DFT results

crystal; system; functional; remark; Ga 1s BE shift (initial state only) vs. mean Ga BE of the defect-free film [eV]; Ga 1s binding energy shift in the initial-state approximation, relative to the same atom without the defect [eV]
amorphous InGaZnO4 (a-InGaZnO4); "Ga atom (bonded to 4 O; 3.98 Å from the defect) at interstitial H (charge -1; as H on metal; nearest metals Zn at 1.7 Å, Ga at 1.7 Å, Ga at 3.1 Å, In at 3.4 Å and In at 3.4 Å)"; r2SCAN meta-GGA; "not checked against measurements; a learned potential made the glass; usually not the lowest form at this charge; includes a lasting rearrangement of the glass; without the cell's charged background, about 0.2 eV higher per unit of positive charge; with the core hole its sign may differ"; 0.07; -0.02